Simulation summary

[transition-state theory on r2SCAN+rVV10 with PBEsol's prefactor] single adsorbed Ru atom at a B step on Ru(0001) with a triangular microfacet and an ordered Mg in every third edge site (remark: this method missed its lab check on barriers; the adatom is metastable, as it's lower once it enters or rearranges the surface; the program warned about an electronic state; functionals disagree on its spin; the slab's magnetism may be an artefact; the added element's arrangement is assumed): terrace hopping rate per path at 25 °C = 340 s⁻¹, terrace hopping rate per path at 100 °C = 35000 s⁻¹, terrace hopping rate per path at 250 °C = 6.7e+06 s⁻¹, terrace hopping rate per path at 400 °C = 1.3e+08 s⁻¹
[transition-state theory on RPBE with PBEsol's prefactor] a single Rh adatom at an A step (with a square microfacet), with Mg in every second site of its edge, of Rh(111) (remark: the same calculation in r2SCAN+rVV10 missed its lab check on barriers; the adatom is metastable, as it's lower once it enters or rearranges the surface; the added element's arrangement is assumed; only a scale, as the barrier is under 3 kT): terrace hopping rate per path at 400 °C = 1.3e+11 s⁻¹
[transition-state theory on PBEsol with r2SCAN+rVV10's prefactor] single Ir atom adsorbed at the B step edge (triangular microfacet) of Cu(111) (remark: the same calculation in r2SCAN+rVV10 missed its lab check on barriers; the adatom is metastable, as it's lower once it enters or rearranges the surface; only a scale, as the barrier is under 3 kT): terrace hopping rate per path at 250 °C = 1.2e+11 s⁻¹, terrace hopping rate per path at 400 °C = 2.3e+11 s⁻¹
[transition-state theory on PBEsol with r2SCAN+rVV10's prefactor] single Cu adatom at a type-A step edge (square microfacet) of Ir(111) (remark: the same calculation in r2SCAN+rVV10 missed its lab check on barriers): terrace hopping rate per path at 25 °C = 3.4e+09 s⁻¹, terrace hopping rate per path at 100 °C = 1.3e+10 s⁻¹, terrace hopping rate per path at 250 °C = 5.5e+10 s⁻¹